Simulation summary

According to PBE, the barium copper sulfide Ba<sub>4</sub>Cu<sub>2</sub>S<sub>3</sub> [P-3m1] has a volume of 30.6 Å³/atom.